ordered Mg0.375Hg0.125Zn0.5Te (P3m1, trigonal), neutral Zn monovacancy (site 1 of 4), 48-atom cell; r2SCAN+D4 (remark: doubtful: the moment doesn't fit the electron count, so bands are partly filled on this k-mesh); net spin magnetization integrated over the cell: 1.333 μB; max. atomic spin moment ms: 0.175 μB
MnRuNiAl (F-43m, cubic), neutral Ni antisite on the Mn site, 32-atom cell; DFT (PBEsol); DOS near EF (about ±0.4 eV): 0.817 states/eV per atom; spin polarisation in the vicinity of the Fermi level: 44.62 %; net spin magnetization integrated over the cell: 27.23 μB; max. atomic spin moment ms: 3.096 μB